First-principles data

r2SCAN with half a core hole run on underdense amorphous InGaZnO4 of density 4.75 g/cm³, O atom (neighbours Ga at 1.82 Å (which has 4 O), Zn at 1.95 Å (4 O), In at 2.02 Å (6 O), In at 2.61 Å (6 O); 3.82 Å from the defect) at an O vacancy (charge +2; the missing O was bonded to 1 In, 1 Ga and 1 Zn; nearest metals Zn at 2.3 Å, In at 3.3 Å, Ga at 3.3 Å and In at 3.6 Å), convolved with a 1 eV broadening function, energies calibrated on the observed peak of ZnO (remark: not checked against measurements; a learned potential made the glass) finished: O K-edge XAS peak cross-section (1st of 4 peaks) = 0.87 Mb, O K-edge XAS peak cross-section (peak 2 of 4) = 1.22 Mb, maximum cross-section of the 3rd of 4 peaks in the O K-edge absorption spectrum = 0.48 Mb, O K-edge XAS peak cross-section (peak 4 of 4) = 0.50 Mb
LAK with a full core hole on r2SCAN geometries run on amorphous gallium zinc oxide with an atomic Ga:Zn ratio of 5:1, O atom (neighbours Ga at 1.85 Å (which has 4 O), Ga at 1.86 Å (4 O), Ga at 2.04 Å (5 O)), quenched structure 7, no defects, broadening of 1 eV, energy axis shifted so the ZnO peak matches experiment (remark: not checked against measurements; a learned potential made the glass) finished: O K-edge XAS peak cross-section (1st of 3 peaks) = 1.21 Mb, O K-edge XAS peak cross-section (peak 2 of 3) = 0.88 Mb, maximum cross-section of the 3rd of 3 peaks in the O K-edge absorption spectrum = 0.46 Mb
r2SCAN with a full core hole run on amorphous InGaZnO_x (In/Ga/Zn molar ratio 4/1/1), O atom (neighbours Ga at 1.85 Å (which has 4 O), In at 2.06 Å (5 O), In at 2.14 Å (5 O); 2.33 Å from the defect) at an O vacancy (charge +2; the missing O was bonded to 2 In and 1 Ga; nearest metals In at 2.5 Å, Ga at 2.6 Å, In at 2.6 Å, In at 3.2 Å and In at 3.5 Å), convolved with a 1 eV broadening function, energies calibrated on the observed peak of ZnO (remark: not checked against measurements; a learned potential made the glass) finished: O K-edge XAS peak cross-section (1st of 3 peaks) = 1.29 Mb, O K-edge XAS peak cross-section (peak 2 of 3) = 0.66 Mb, maximum cross-section of the 3rd of 3 peaks in the O K-edge absorption spectrum = 0.43 Mb
r2SCAN with half a core hole run on amorphous In-Ga-Zn oxide (In:Ga:Zn = 1:3:2), O atom (neighbours Ga at 1.85 Å (which has 4 O), Zn at 1.93 Å (4 O), In at 2.12 Å (4 O); 2.63 Å from the defect) at an O vacancy (charge +2; the missing O was bonded to 2 Ga; nearest metals Ga at 1.6 Å, Ga at 2.7 Å, Zn at 2.8 Å, Ga at 3.1 Å and In at 3.5 Å), 1 eV broadening, energy scale calibrated to ZnO's measured peak (remark: not checked against measurements; a learned potential made the glass; includes a lasting rearrangement of the glass) finished: O K-edge XAS peak cross-section (1st of 3 peaks) = 1.03 Mb, O K-edge XAS peak cross-section (peak 2 of 3) = 0.91 Mb, maximum cross-section of the 3rd of 3 peaks in the O K-edge absorption spectrum = 0.54 Mb
r2SCAN with a full core hole run on amorphous indium zinc oxide with an atomic In:Zn ratio of 5:1, O atom (neighbours Zn at 1.96 Å (which has 4 O), In at 2.11 Å (5 O), In at 2.19 Å (6 O), In at 2.22 Å (6 O)), quenched structure 3, no defects, broadening of 1 eV, energy axis shifted so the ZnO peak matches experiment (remark: not checked against measurements; a learned potential made the glass) finished: O K-edge XAS peak cross-section (1st of 3 peaks) = 1.11 Mb, O K-edge XAS peak cross-section (peak 2 of 3) = 0.77 Mb, maximum cross-section of the 3rd of 3 peaks in the O K-edge absorption spectrum = 0.71 Mb
r2SCAN with half a core hole run on amorphous indium gallium oxide with an atomic In:Ga ratio of 2:1, O atom (neighbours In at 2.02 Å (which has 5 O), In at 2.05 Å (5 O), In at 2.19 Å (6 O); 2.14 Å from the defect) at an O vacancy (charge +2; the missing O was bonded to 4 In; nearest metals In at 2.3 Å, In at 2.3 Å, In at 2.5 Å, In at 2.7 Å and Ga at 3.8 Å), convolved with a 1 eV broadening function, energies calibrated on the observed peak of ZnO (remark: not checked against measurements; a learned potential made the glass) finished: O K-edge XAS peak cross-section (1st of 3 peaks) = 1.22 Mb, O K-edge XAS peak cross-section (peak 2 of 3) = 0.73 Mb, maximum cross-section of the 3rd of 3 peaks in the O K-edge absorption spectrum = 0.47 Mb
LAK with a full core hole on r2SCAN geometries run on amorphous In-Ga oxide (In:Ga = 1:2), O atom (neighbours Ga at 1.86 Å (which has 5 O), In at 2.09 Å (5 O), In at 2.10 Å (5 O)), defect-free, quenched sample 3, 1 eV broadening, energy scale calibrated to ZnO's measured peak (remark: not checked against measurements; a learned potential made the glass) finished: O K-edge XAS peak cross-section (1st of 5 peaks) = 0.77 Mb, O K-edge XAS peak cross-section (peak 2 of 5) = 1.00 Mb, maximum cross-section of the 3rd of 5 peaks in the O K-edge absorption spectrum = 0.68 Mb, O K-edge XAS peak cross-section (peak 4 of 5) = 0.47 Mb, O K-edge XAS peak cross-section (peak 5 of 5) = 0.38 Mb
r2SCAN with a full core hole run on amorphous In-Ga-Zn oxide (In:Ga:Zn = 1:2:1), O atom (neighbours Ga at 1.85 Å (which has 4 O), Ga at 1.86 Å (4 O), In at 2.16 Å (6 O)), defect-free, quenched sample 7, 1 eV broadening, energy scale calibrated to ZnO's measured peak (remark: not checked against measurements; a learned potential made the glass) finished: O K-edge XAS peak cross-section (1st of 2 peaks) = 1.05 Mb, O K-edge XAS peak cross-section (peak 2 of 2) = 1.07 Mb
LAK with a full core hole on r2SCAN geometries run on amorphous Ga2O3, O atom (neighbours Ga at 1.84 Å (which has 4 O), Ga at 1.86 Å (4 O), Ga at 1.98 Å (3 O); 2.16 Å from the defect) at an O vacancy (charge 0; the missing O was bonded to 3 Ga; nearest metals Ga at 1.4 Å, Ga at 1.6 Å, Ga at 2.3 Å, Ga at 3.1 Å and Ga at 3.6 Å), convolved with a 1 eV broadening function, energies calibrated on the observed peak of ZnO (remark: not checked against measurements; a learned potential made the glass) finished: O K-edge XAS peak cross-section (1st of 2 peaks) = 1.35 Mb, O K-edge XAS peak cross-section (peak 2 of 2) = 0.74 Mb
LAK with a full core hole on r2SCAN geometries run on amorphous gallium zinc oxide with an atomic Ga:Zn ratio of 2:1, O atom (neighbours Ga at 1.85 Å (which has 4 O), Ga at 1.87 Å (4 O), Ga at 2.20 Å (5 O), Zn at 2.28 Å (6 O)), quenched structure 1, no defects, broadening of 1 eV, energy axis shifted so the ZnO peak matches experiment (remark: not checked against measurements; a learned potential made the glass) finished: height of the only peak in the O K-edge absorption cross-section = 1.26 Mb
LAK with a full core hole on r2SCAN geometries run on amorphous indium gallium oxide with an atomic In:Ga ratio of 1:5, O atom (neighbours Ga at 1.85 Å (which has 4 O), Ga at 1.91 Å (5 O), Ga at 1.97 Å (4 O)), quenched structure 2, no defects, broadening of 1 eV, energy axis shifted so the ZnO peak matches experiment (remark: not checked against measurements; a learned potential made the glass) finished: height of the only peak in the O K-edge absorption cross-section = 1.37 Mb
r2SCAN with half a core hole run on amorphous indium zinc oxide with an atomic In:Zn ratio of 1:1, O atom (of a hydroxyl; neighbours In at 2.19 Å (which has 5 O), In at 2.27 Å (6 O), In at 2.29 Å (6 O); H at 0.987 Å; 0.99 Å from the defect) at interstitial H (charge +1; as a hydroxyl; nearest metals In at 2.6 Å, In at 2.7 Å, In at 2.8 Å, Zn at 3.0 Å and In at 3.1 Å), convolved with a 1 eV broadening function, energies calibrated on the observed peak of ZnO (remark: not checked against measurements; a learned potential made the glass) finished: O K-edge XAS peak cross-section (1st of 2 peaks) = 0.65 Mb, O K-edge XAS peak cross-section (peak 2 of 2) = 1.59 Mb